| Compound | Space group | System | Method | Remark | Result |
|---|---|---|---|---|---|
| the aqueous cleavage of the Si-Si bond of Si(OH)3-Si(SiH3)(GeH3)2 (a cluster model of SiGe) by OH⁻ | - | 3 further explicit waters, etchant at 1 mol/L, associative path | ωB97M-V/C-PCM//B3LYP-D4 | this method missed its lab check; the change with temperature is unreliable | log10 of the pseudo-first-order Eyring rate constant per bond in s⁻¹ at 80 °C and 1 mol/L etchant 5.5 |
| enol tautomer of hexafluoroacetylacetone adsorbed on the bare GaN(10-10) surface | - | coverage 1.01 per nm², intact | r²SCAN+rVV10 | at best metastable, as a reacted form is lower in r2SCAN+rVV10 | shortest bond from adsorbate C to surface Ga 2.13 angstrom; shortest bond from adsorbate O to surface Ga 1.97 angstrom; shortest bond from adsorbate C to surface N 1.53 angstrom; smallest H-acceptor separation among adsorbate-donated O-H···N hydrogen bonds 1.52 angstrom |
| gas-phase ion-pair formation e⁻ + Mo(CO)(PMe3) → Mo(PMe3)⁻ (as loosely held pieces) + CO⁺ + e⁻ | - | - | B2GP-PLYP-D3(BJ)//ωB97X-D3(BJ) | not checked against measurements; spin-contaminated | E<sub>th</sub> (thermochemical, 0 K) 15.74 eV |
| one added water molecule, intact or split into two hydroxyls, in amorphous Ga-Zn oxide (Ga:Zn = 2:1) | - | mean over sites beside voids, Fermi level at the conduction band minimum, against water vapour | HSE06 (relaxed in HSE06) | a learned potential made the glass; not checked against measurements, and a related check on crystals missed; without dispersion | E<sub>f</sub> at q = 0, two OH groups -0.72 eV; E<sub>form</sub>, q = 0, whole-molecule configuration -0.49 eV |
| bixbyite In2O3 | Ia-3 | Se on O's site, net spin 0 μB at charge +4 and 1 μB at charge +3 | HSE06 | it has rearranged away from the named sites; one charge is never the lowest (negative U); the host also self-traps holes; from an extrapolated curve; such barriers missed their lab check, and real ones can be far lower | Marcus activation energy for hole capture by the defect in charge state +3 0.00 eV |
| third saddle point along the reaction coordinate for Ti–O cleavage by HF<sub>2</sub>⁻ in water (TiO<sub>2</sub> modeled as a Ti(OH)<sub>3</sub>-OTi(OH)<sub>3</sub> cluster) | - | 6 further explicit waters, etchant at 1 mol/L, a path on which the metal first binds the new group; at this point: Ti-O breaks | B3LYP-D4/C-PCM | - | Ti–O(leaving group) distance 3.068 angstrom; absolute value of the imaginary frequency 45 cm-1 |
| amorphous indium zinc oxide with an atomic In:Zn ratio of 2:1 | - | O atom (bonded to 4 In; 3.88 Å from the defect) at interstitial H (charge -1; as a hydroxyl; nearest metals In at 2.4 Å, In at 2.6 Å, Zn at 2.7 Å, Zn at 2.7 Å and In at 2.8 Å) | LAK on r²SCAN geometries | such values missed their lab check; a learned potential made the glass; it may ionize in a larger cell; metals trap two of the electrons, and in HSE06 such forms are almost never as stable as charge +1 | oxygen-17 quadrupolar coupling C_Q 1.66 MHz |
| beta-Ga2O3 | C2/m | S on O's site next to a vacancy of Ga, charge 0, spin 1/2, on the Ga site with 4 O at a mean 1.84 Å and the O site with 3 Ga at a mean 1.87 Å, about C1 symmetry, nucleus: Ga with 3 O at 1.83 to 1.87 Å and 1 S at 2.30 Å, 2.3 Å from the atom with the most spin | DD-PBE0 on HSE06 geometries | a lower, rearranged state exists | nuclear quadrupole coupling constant (NQCC) of gallium-69 38.4 MHz; integrated spin magnetization in the atom's Voronoi volume 0.010 electrons |
| diffusion of the pair of substitutional Al and a vacancy on Si sites along the (011) twin boundary in MnP-type NiSi | - | - | RPBE | not checked against measurements | E<sub>seg</sub> relative to the same defect in bulk NiSi (negative = bound) -0.26 eV |
| a-In–Ga–Zn–O with cation ratio In:Ga:Zn = 5:1:3 | - | O atom (bonded to 3 In; 3.62 Å from the defect) at an O vacancy (charge +2; the missing O was bonded to 2 In and 2 Zn; nearest metals In at 2.1 Å, Zn at 2.2 Å, In at 2.6 Å, Zn at 2.8 Å and In at 3.4 Å) | HSE06 on r²SCAN geometries | such values missed their lab check; a learned potential made the glass | oxygen-17 quadrupolar coupling C_Q 6.09 MHz |
| the gas-phase reaction [Zn(OMe)2]2 → 2 Zn(OMe)2 | - | - | a collision-limit estimate on r²SCAN-D4//PBE0-D3(BJ) | not checked against measurements | log10 of an upper bound on the high-pressure rate constant in s⁻¹ at 200 °C 0.8; log10 of an upper bound on the high-pressure rate constant in s⁻¹ at 300 °C 4.0; log10 of an upper bound on the high-pressure rate constant in s⁻¹ at 400 °C 6.2 |
| hydroxylated m-HfO<sub>2</sub>(-111) with 2.3 terminal and 2.3 bridging OH groups per nm² | - | reaction O-H* + O-Sn(NMe2)3* → (O)2Sn(NMe2)2* + HNMe2 (later ligand exchange; following O-H* + Sn(NMe2)4 → O-Sn(NMe2)3* + HNMe2; the grafted Sn is bonded to two O of the surface), 1.31 nm² cell | r²SCAN+rVV10 | not checked against measurements; other bonds change too | overall reaction energy, products separated 1.86 eV; product desorption energy 1.12 eV |
| alpha-Al2O3 | R-3c | Ga on Al's site next to interstitial H, charge 0, spin 1/2, about C3 symmetry | DD-PBE0 on HSE06 geometries | this charge is never the stable one | total spin population on the Al atoms 0.01 electrons; total spin population on the Ga atoms 0.00 electrons; total spin population on the H atoms 0.65 electrons; total spin population on the O atoms 0.34 electrons |
| (001)-stacked superlattice of perovskite-structured SrTiO<sub>3</sub> and LaScO<sub>3</sub> | - | 1 and 1 cation planes in turn, stress-free, space group Pc, pseudocubic axes a ≤ b | PBEsol | not checked against measurements; omits the quantum motion that keeps real SrTiO3 non-polar | site-averaged Ti polar displacement δ<sub>a</sub> 0.116 angstrom; mean Ti polar displacement along the b axis 0.116 angstrom; average c-axis polar displacement of titanium atoms 0.017 angstrom |
| cubic Y<sub>2</sub>O<sub>3</sub> | - | Al substituting for Y paired with Hf substituting for Y, charge 0, spin 1/2, on the Y site with 6 O at a mean 2.28 Å and the Y site with 6 O at a mean 2.28 Å, about C1 symmetry, nucleus: Y with 6 O at 2.24 to 2.52 Å, with the most spin | r²SCAN on HSE06 geometries | hardly checked against measurements for such a metal; the orbital term is left out, and may be large; the isotropic part lacks core polarization | isotropic HFCC of ⁸⁹Y -58.7 MHz; anisotropic ⁸⁹Y hyperfine parameter b (A∥ = a + 2b) -2.08 MHz |
| GaAl3P4 | P-43m | interstitial As, an ordered alloy | DD-RSH-CAM | a lower state may be missing; a further charge may be stable; this method missed its lab check | lowest stable defect charge state -1 e |
| fluorine interstitial defect in amorphous In-Ga-Zn oxide of metal composition In:Ga:Zn = 4:1:1 | - | at a site where it rests at charge -1 as a fluoride ion, with F bonded to In at 2.15 Å, In at 2.16 Å, Zn at 2.48 Å, Fermi level at the conduction band minimum, against ½F2 | DD-PBE0 | a learned potential made the glass; not checked against measurements; one site in one model; includes a lasting rearrangement of the glass | defect formation energy, q = -1 -3.47 eV |
| interstitial C near the interface of HfO2/SiO2 on Si(001) (model 2) | - | 0.1 Å into the amorphous SiO2 from interface 3, the second interface of SiO2 with HfO2, bonded to 2 O + 1 Si at charge +2, bonded to 1 Hf + 1 O + 1 Si at charge -1 | HSE06 | one site in one model | total spin magnetization in charge state -1 1 μ_B; length of the shortest bond formed by the C atom, with O, charge state -1 1.356 angstrom; q<sub>IAO</sub>(C), charge state -1 -0.49 e; peak single-atom spin from Hirshfeld population analysis, on C, in the -1 charge state 0.53 μ_B |
| intermediate species in the vapor-phase ligand exchange of WHF<sub>5</sub> with AlH<sub>3</sub> producing WH<sub>2</sub>F<sub>4</sub> and AlH<sub>2</sub>F | - | singlet, with both the old and the new bonds | ωB97X-D3(BJ) | - | entropy relative to the separated reactants at 298 K and 1 bar -161.6 J/(mol K); d(W–Al) of the additional bond between the reactants 2.93 angstrom; Mayer bond order of the additional W–Al bond between the two reactants 0.19; net charge of the first reactant fragment from Hirshfeld population analysis -0.11 e |
| SiH<sub>3</sub>Cl* dissociation into SiH<sub>3</sub>* and Cl* on Si-terminated NiSi<sub>2</sub>(111) with 15.6 preadsorbed Ni atoms per nm² | - | 1.15 nm² cell | harmonic transition-state theory on r²SCAN+rVV10//rev-vdW-DF2 | the same calculation in rev-vdW-DF2 missed its lab check on clean surfaces' barriers | log₁₀ of the forward rate constant k<sub>f</sub> (s⁻¹) at 200 °C 9.5; log₁₀ of the forward rate constant k<sub>f</sub> (s⁻¹) at 300 °C 10.1; log₁₀ of the forward rate constant k<sub>f</sub> (s⁻¹) at 400 °C 10.5; log10(k<sub>rev</sub>/s⁻¹) at 300 °C, per site at unit coverages 8.0; log10 of the reactive sticking coefficient at 300 °C 0.0 |
| AlCl3 adsorbed on Al-terminated γ-TiAl(110) precovered with 3.7 CH3CH(CH3)O per nm² | - | 1.37 nm² cell | rev-vdW-DF2 | the layer rearranges into a higher form than its reference, and a lower one may exist; an adsorbed state may be short-lived; the search may have missed a lower arrangement of the layer | shortest Al–Ti bond length between adsorbate and surface 2.75 angstrom; shortest Al_ads–Al_surf distance 2.80 angstrom; shortest Cl–Al bond length between adsorbate and surface 2.39 angstrom; longest aluminum-chlorine bond length in the adsorbate 2.50 angstrom |
| an O vacancy with added Cl near the interface of SiO2 on Si0.75Ge0.25(001) strained to Si | - | 0.3 Å into the Si0.75Ge0.25 from interface 1 | HSE06 | one site in one model; not checked against measurements | E<sub>b</sub>(Cl) at constant q = 0 (vs. free Cl atom, E<sub>b</sub> > 0 means bound) 2.12 eV; binding energy relative to an isolated Cl atom (positive if bound) with the Fermi level at the valence band maximum of Si<sub>0.75</sub>Ge<sub>0.25</sub> 3.05 eV; binding energy relative to an isolated Cl atom with the Fermi level at midgap of Si<sub>0.75</sub>Ge<sub>0.25</sub> (positive = bound) 2.60 eV; energy released on binding a free Cl atom with the Fermi level at the bottom of the Si<sub>0.75</sub>Ge<sub>0.25</sub> conduction band 2.25 eV |
| 2×1-reconstructed Si<sub>0.5</sub>Ge<sub>0.5</sub>(100) surface, one H per dimer atom | - | etch step H(g) → H (on its neighbour Si), with the surface's Ge-Si parted (the first reaction of H• near the Ge-Si back bond of (*Si)2(*SiH)GeH), near the site: one Si atom starts bonded to Si at 2.35, Ge at 2.38, Ge at 2.40, Ge at 2.41 Å, 1.22 nm² cell | HSE06-D3(BJ)//r²SCAN+rVV10 with a ωB97M-V cluster correction | not checked against measurements; one random arrangement of the alloy | energy of reaction, separated reactants to product -1.14 eV |
| bare Al(111) | - | ordered monolayer of the amine C10H6F17N (R-NH2 → RNH2*, R = 1H,1H,2H,2H-perfluorodecyl) | r²SCAN+rVV10 on rev-vdW-DF2 geometries | not checked against measurements; a thicker slab binds a little more weakly; a small difference, which magnifies errors | reaction energy per additional molecule as coverage goes from 2.42 to 2.90 nm⁻² (negative if favourable) -1.1 eV; reaction energy per additional molecule as coverage goes from 2.90 to 3.63 nm⁻² (negative if favourable) -1.9 eV |
| Si-site-doped SiGe (F-43m) with 3.7×10²⁰ Zn atoms per cm³ (1.56% of that sublattice) | - | ordered alloy, periodic array of neutral dopants, at the undoped r2SCAN lattice, no spin-orbit coupling | LAK on r²SCAN geometries | not checked against measurements | change in VBM energy due to doping, with the host atom cores as reference 0.218 eV; fraction of spectral weight preserved at the valence band edge 71 %; proportion of the VBM wavefunction residing on Zn 7.0 %; ΔE<sub>C</sub> on doping (host-core aligned) 0.042 eV; spectral weight retained by the conduction band edge 99 %; atom-projected weight of Zn at the conduction band edge E<sub>C</sub> 0.3 % |
| Al(CH3CH(CH2)CH3)3(ad) + RuCl4(ad) → Al(CH3CH(CH2)CH3)3Cl(ad) + RuCl3(ad) on RuAl(110) (Al/Ru-terminated) | - | - | rev-vdW-DF2 | this method missed its lab check; only an estimate, as no saddle converged; further bonds break past the saddle | transition-state energy relative to the separately adsorbed reactants 1.64 eV |
| Ag | Fm-3m, cubic | N–vacancy complex, N next to 5 Ag | r2SCAN | not checked against measurements; a site further from the vacancy may bind it more | interstitial N–vacancy binding energy without zero-point correction (positive = attractive) 0.09 eV; binding energy E<sub>b</sub> between the vacancy and the N interstitial (zero-point vibrations included, positive if binding is favourable) 0.10 eV |
| Ni(CH<sub>2</sub>CHCH<sub>2</sub>)<sub>2</sub> on Ni-terminated δ-Ni<sub>2</sub>Si(100) (b < a < c setting) with 8.6 SiCl nm⁻² preadsorbed | - | 1.05 nm² cell | optB88-vdW//rev-vdW-DF2 | the same calculation in rev-vdW-DF2 missed its lab check on clean surfaces; the layer has a lower arrangement that the search missed; the clean surface was searched harder than the layer; it binds differently on the clean surface | change in E<sub>ads</sub> with respect to the pristine surface (positive = less strongly bound) 2.26 eV |
| Rh | Fm-3m, cubic | (111) cleavage with Bi replacing Rh atoms at the fracture plane, 4.0 Bi per nm² or 1 per 4 primitive cells of the plane, neutral cell, cut between atomic planes 2.19 Å apart, with Bi on the relaxed surface after cleaving | r2SCAN | - | Bi Bader charge 0.50 e; closest Bi-Rh contact 2.797 angstrom; signed perpendicular distance Δz of Bi above the outermost atom of the host 0.78 angstrom |
| ZrC | Fm-3m, cubic | vacancy-mediated Bi diffusion, on Zr's site, paired with a vacancy of Zr | PBEsol on r²SCAN geometries | not checked against measurements; an upper bound; a lower path may be missing; activation energies built on it missed their lab check | migration barrier in all three dimensions 6.33 eV; E<sub>saddle</sub>,max (solute hops) − E<sub>min</sub> (solute–vacancy pair) 5.02 eV |
| wurtzite AlN | P63mc | Hf on Al's site next to a vacancy of N, net spin 1 μB at charge +1 and 2 μB at charge 0 | HISS | this method missed its lab check | trap level E<sub>t</sub> − E<sub>v</sub> (0/+) 3.85 eV; trap depth E<sub>c</sub> − E<sub>t</sub> (0/+) 2.77 eV |
| MoOBr* → MoBr* + O* on the Si-terminated (10-11) surface of hexagonal MoSi<sub>2</sub> | - | - | rev-vdW-DF2 | this method puts whole depositions too far uphill | ΔE<sub>rxn</sub> (species adsorbed separately) 0.04 eV |